Calculated properties

Task: estimate the r2SCAN+U result for SnFeLaSrO6 (space group Pc, monoclinic).
Answer: modulus of rigidity 80.7 GPa, elastic modulus 209 GPa, Poisson coefficient 0.29, ρ 6.45 g/cm3, bulk modulus of elasticity 167 GPa and elastic anisotropy (universal index) 0.08

Q: What does r2SCAN meta-GGA give for NbTiSc2N4 (space group P2/m, monoclinic)?
A: The modulus of rigidity is 178 GPa, the elastic modulus is 436 GPa, the Poisson coefficient is 0.22, the ρ is 5.61 g/cm3, the bulk modulus of elasticity is 262 GPa and the elastic anisotropy (universal index) is 0.11.

Q: What does r2SCAN meta-GGA give for Sc7Ag2Te2 (space group Imm2)?
A: The modulus of rigidity is 33.4 GPa, the elastic modulus is 86.9 GPa, the Poisson coefficient is 0.30, the ρ is 5.08 g/cm3, the bulk modulus of elasticity is 72.3 GPa and the elastic anisotropy (universal index) is 0.58.

Task: estimate the r2SCAN+rVV10 result for C16H20CuN4O6 (space group P-1, triclinic).
Answer: modulus of rigidity 8.4 GPa, elastic modulus 22.2 GPa, Poisson coefficient 0.32, ρ 1.70 g/cm3, bulk modulus of elasticity 12.0 GPa and elastic anisotropy (universal index) 16